| crystal | symmetry | system | method | result |
|---|---|---|---|---|
| CsRbLi2SnO4 | P-1 | - | TASK | calculated Eg 4.6 eV |
| SrNiSO6 | P312 | -0.5% biaxial strain in the (0001) plane | r²SCAN | volume per atom 11 Å^3/atom |